Calculated properties

| Compound | Space group | Case | Method | Volume [Å³ per atom] |
|---|---|---|---|---|
| Ba3Sr | Pm-3m | - | r2SCAN meta-GGA | 65 |
| SeSr₂Te | P4/nmm, tetragonal | - | optB88-vdW | 39 |
| CdO₃Sr₂ | I4/mmm, tetragonal | at a pressure of 4 GPa | r2SCAN meta-GGA | 15 |
| Ga2S2Te | Cc | - | HSE06 hybrid DFT | 26 |